First-principles data

Task: estimate the PBEsol ΔSCF on HSE06+D3(BJ) geometries result for an added F atom (bonded to 2 W at 2.10 to 2.11 Å with an angle of 100°; 2.1 Å into the monolayer WSe2 from the interface) at a Se vacancy with added 2 F (charge -1; spin moment 1 μB; 1.3 Å into the monolayer WSe2 from the interface) in a stack of a-HfO2/1L-WSe2 heterostructure (remark: atoms' shifts narrowly missed their lab check; one small model of the interface; the mean of any spin-split line).
Answer: F 1s binding energy referenced to the valence band maximum of monolayer WSe2, single-line calibrated 684.48 eV

Q: What does DFT (PBEsol) give for a single hydrogen atom on the (100) face of gold (remark: not checked against measurements)?
A: The E_ads (vs. isolated atom, negative = bound) is -2.435 eV.

Q: What does LC-ωPBE-D3(BJ)/SMD//B3LYP-D4 with no outer waters give for the aqueous conversion of [Ni(C10H13N2O8)]⁻ (distorted octahedral, triplet, ligand bound by 2 amine N and 4 carboxyl O, protonated at carboxyl O) to [Ni(C10H13N2O8)(H2O)]⁻ (octahedral, triplet, ligand bound by 2 amine N and 3 carboxyl O, protonated at carboxyl O) (balanced by liquid water; ligand, in any protonation state: ethylenediaminetetraacetate) (remark: not checked against measurements)?
A: The change in standard Gibbs free energy at 25 °C is 10.0 kJ/mol.

Task: estimate the hybrid DFT (HSE06) result for N on Si's site with added H near the interface of SiO2 on Si0.75Ge0.25(001) strained to Si (2.4 Å into the Si0.75Ge0.25 from interface 1) (remark: one site in one model; includes a wider rearrangement of the stack; not checked against measurements).
Answer: reaction energy ΔE of passivation by atom exchange with H2 molecules, for a Fermi level in the middle of the Si0.75Ge0.25 band gap (ΔE < 0 if exothermic) -0.18 eV

Q: What does r²SCAN + defect scattering theory give for interstitial C next to a vacancy of Al in Al6Re [Cmcm] (vacancy on the 8g Al site) (remark: not checked against measurements; only the initial slope, as a whole at.% may add far less)?
A: The direction-averaged residual resistivity per atomic percent in the dilute limit is 84.4 μΩ cm per at.%, the a-axis residual resistivity per atomic percent in the dilute limit is 129 μΩ cm per at.%, the b-axis residual resistivity per atomic percent in the dilute limit is 62.7 μΩ cm per at.% and the specific residual resistivity along the c axis (dilute limit) is 61.7 μΩ cm per at.%.

Q: What does DFT (r2SCAN) give for an O atom (bonded to 3 In and 1 Zn at 2.03 to 2.35 Å) in In-Ga-Zn oxide (amorphous, 5:1:6 metal atomic ratio) (defect-free, quenched sample 7) (remark: such values missed their lab check; a learned potential made the glass)?
A: The ¹⁷O quadrupolar coupling constant C_Q is -3.29 MHz and the EFG asymmetry parameter η is 0.56.

Task: estimate the DFT (r2SCAN) result for an oxygen divacancy (VO–VO) in tetragonal HfSiO4 [#141] (charge -2, atom: Hf with 5 O at 2.12 to 2.51 Å and 2 Si at 2.65 to 2.75 Å, 1.6 Å from the defect) (remark: the vacancy's electrons may be shared out unevenly).
Answer: ground-state q_Bader(Hf) 2.02 e and change in Hf Bader charge relative to the perfect crystal -0.72 e

Q: What does r²SCAN + transition-state theory give for interstitial H in non-crystalline Ga2O3 (180-atom sample no. 6) (remark: a learned potential made the glass; not checked against measurements)?
A: The proton/deuteron diffusivity ratio (100 °C) is 1.5, the proton/deuteron diffusivity ratio (200 °C) is 1.5, the proton/deuteron diffusivity ratio (300 °C) is 1.6 and the proton/deuteron diffusivity ratio (400 °C) is 1.6.

Q: What does rev-vdW-DF2 give for an ordered monolayer of the phosphonic acid C6H2F5O3P (R-PO(OH)2 → RPO3H* + ½ H2, R = pentafluorophenyl) on pristine Cu(100) (3.94 molecules per nm², 2 per cell)?
A: The average number of bonds formed with the substrate is 4 per molecule and the average length of the bonds between the molecule's oxygen and surface copper is 2.21 Å.

Task: estimate the LC-ωPBE-D3(BJ)/SMD//B3LYP-D4 result for H3PO4-mediated Si–N bond cleavage in the Si(NH2)2(OH)-NHSiH3 cluster model of SiN_x in water (1 further explicit water, etchant at 1 mol/L, associative path) (remark: this method missed its lab check; the change with temperature is unreliable; probably overstates the barrier, as another protonated group would leave first; ωB97M-V's Si-N barriers are far below those from measured etch rates).
Answer: log10 of the per-bond transition state theory rate in s⁻¹ at 80 °C in 1 M etchant 7.3 and log10 of the per-bond transition state theory rate in s⁻¹ at 160 °C in 1 M etchant 8.3

Task: estimate the DFT (r2SCAN) result for an O atom (bonded to 1 Ga and 2 Zn; to 1 In, 1 Ga and 2 Zn without the defect; 2.96 Å from the defect) at interstitial H (charge -1; as a hydroxyl; nearest metals Ga at 2.4 Å, Zn at 2.6 Å, In at 3.0 Å, Ga at 3.1 Å and Ga at 3.5 Å) in amorphous In-Ga-Zn oxide (In:Ga:Zn = 1:2:1) (remark: such values missed their lab check; a learned potential made the glass; it may ionize in a larger cell; metals trap two of the electrons, and in HSE06 such forms are almost never as stable as charge +1; the sign means little, as η is near 1).
Answer: ¹⁷O quadrupolar coupling constant C_Q 4.60 MHz and EFG asymmetry parameter η 0.92

Task: estimate the transition-state theory on r²SCAN+rVV10 result for a single Pd adatom on Ag(100) (remark: this method missed its lab check on barriers).
Answer: jump rate per path along the easiest diffusion direction at 25 °C 0.017 s⁻¹, jump rate per path along the easiest diffusion direction at 100 °C 13 s⁻¹, jump rate per path along the easiest diffusion direction at 250 °C 23000 s⁻¹ and jump rate per path along the easiest diffusion direction at 400 °C 1.5e+06 s⁻¹

Q: What does PBEsol (partly with r²SCAN force constants) + T-matrix and Boltzmann transport give for As at an interstitial site (As_i) in wurtzite BeO [#186] (charge +3, no free-carrier scattering, 1e20 defects/cm³) (remark: the same calculation in r2SCAN missed its lab check on dopants that give free carriers; the defect's scattering is probably a little low)?
A: The mean defect-induced phonon scattering rate at 3 THz is 26 ns⁻¹, the mean defect-induced phonon scattering rate at 4 THz is 520 ns⁻¹, the mean defect-induced phonon scattering rate at 6 THz is 170 ns⁻¹, the mean defect-induced phonon scattering rate at 8 THz is 250 ns⁻¹, the mean defect-induced phonon scattering rate at 12 THz is 260 ns⁻¹ and the mean defect-induced phonon scattering rate at 16 THz is 300 ns⁻¹.

Task: estimate the DFT (r2SCAN) result for Tc on Si's site in β-Si3N4 [P63/m] (net spin 0 μB at charge -1 and 1 μB at charge -2) (remark: the carrier changes its orbital on the way; from an extrapolated curve; such barriers missed their lab check, and real ones can be far lower).
Answer: classical electron capture barrier at charge -1 from the configuration coordinate diagram 0.00 eV

Task: estimate the DD-PBE0 on HSE06 geometries result for a S–Zr defect pair (SN–ZrAl) in wurtzite AlN [#186] (charge +1, spin 1/2, about Cs symmetry, nucleus: Al with 3 N at 1.85 to 1.86 Å and 1 S at 2.20 Å, 3.75 Å from the atom with the most spin, mean of 2 alike) (remark: the isotropic part lacks core polarization).
Answer: a_iso(²⁷Al) 6.75 MHz and ²⁷Al anisotropic hyperfine constant b (A∥ = a + 2b) 0.90 MHz

Q: What does LAK give for O_i defect in a TiN(001)/a-Al2O3/TiN(001) capacitor stack with an added O areal density of 5.2 nm⁻² (3.6 Å from the electrode's outer plane at interface 1, in the amorphous Al2O3, 8.6×10¹³ per cm²) (remark: one site in one model; includes another atom's leaving its site)?
A: The defect-to-electrode electron transfer (Bader charge analysis) is -0.83 and the Bader charge of the O atom is -1.71 e.

Task: estimate the r²SCAN ΔSCF on r²SCAN+rVV10 geometries result for a surface Ti atom (bonded to 5 O and H, and to C of the adsorbate; 0.7 Å below the adsorbate-free surface's top heavy atom) beside intact adsorbed AlEt3 on pristine (101) facet of anatase TiO2 (coverage 0.86 per nm²) (remark: its lab check passed, but had no case like this; at best metastable, as a reacted form is lower; less sure, as electrons probably drifted into a level that the hole pulls down; less sure for a transition metal in a compound).
Answer: Ti 2p3/2 chemical shift referenced to the substrate's own Ti 2p3/2 line -0.33 eV and screening component of the substrate-referenced titanium 2p3/2 binding-energy shift -0.30 eV

Task: estimate the optB88-vdW//rev-vdW-DF2 result for the reaction Ni(CH2CHCH2)(Cp)* → Ni(CH2CHCH2)* + (Cp)* on Al-terminated Ni2Al3(10-11) (remark: the same calculation in rev-vdW-DF2 missed its lab check; DFT didn't follow the whole path).
Answer: forward barrier Ea,fwd, referenced to the adsorbed reactant 0.52 eV and apparent activation barrier, referenced to the gas-phase reactant -0.75 eV

Task: estimate the DFT (r2SCAN) result for interstitial Br in cubic BAs [F-43m] (in the lowest form on its migration path) (remark: a rival form or path lies close; not checked against measurements).
Answer: relaxation volume of the defect with charge -1, electron chemical potential at the VBM 28.4 Å^3 and relaxation volume (charge state -1, electron reservoir at the CBM) 29.5 Å^3

Task: estimate the PBE0-D3(BJ)/SMD//B3LYP-D4 with no outer waters result for the aqueous equilibrium [SnCl(H2O)3]⁺ + Cl⁻ ⇌ [SnCl2(H2O)] + 2 H2O (remark: the same calculation in ωB97M-V/SMD missed its lab check; the method's mean absolute error on like measurements is 10.0 log units).
Answer: lg K for complex formation at 25 °C 11.3

Task: estimate the HSE06-D3//r²SCAN+rVV10 result for BCl3 adsorbed on an α-cristobalite SiO2(101) slab carrying 4.9 OCH3 per nm² (coverage 0.61 per nm², intact) (remark: not checked against measurements; distant slab atoms move, so it may depend on the cell's size; at best metastable, as a reacted form is lower in r2SCAN+rVV10).
Answer: adsorption energy E_ads (negative = exothermic) -0.62 eV

Q: What does optB88-vdW//rev-vdW-DF2 give for adsorbed Si3H8 on NiSi(111) (mixed Ni/Si termination, Cl precoverage 6.9 nm⁻²) (1.16 nm² cell) (remark: the same calculation in rev-vdW-DF2 missed its lab check on clean surfaces; an adsorbed state may be short-lived; it binds differently on the clean surface)?
A: The shift in adsorption energy vs. the clean surface (positive if weaker) is 0.06 eV.

Task: estimate the DFT (LDA) result for polar orthorhombic (Pca21) Hf0.5Zr0.5O2 with Sc on 6.25% of the cation sites and P on 6.25% of the cation sites (stress-free, one quasi-random Hf14Zr14Sc2P2O64 cell) (remark: not checked against measurements).
Answer: mean electronic dielectric constant 5.20

Task: estimate the rev-vdW-DF2 on r²SCAN+rVV10 geometries result for the reaction Al-O + HCl → Al-Cl + H-O of one molecule with one Al-O bond in a-Zr2Al2O7 (at one 1.78 Å bond picked for a low transition state, with the attacked Al bonded to 4 O, and the leaving O to 1 Al and 2 Zr at angles of 93° and 104° to the bond) (remark: the same calculation in r2SCAN+rVV10 missed its lab check on reaction energies; a learned potential made the glass; other bonds change too; the search is unsure in glasses with a metal; the molecule falls apart with no barrier; the attacked bond doesn't fully break).
Answer: energy of the product minus that of the free molecule plus the empty glass 0.15 eV